Computed values

[PBEsol] Mg14AgSb in P-6m2, No. 187, uniaxial strain ε = -1% along [0001]: calculated band gap = 0.00 eV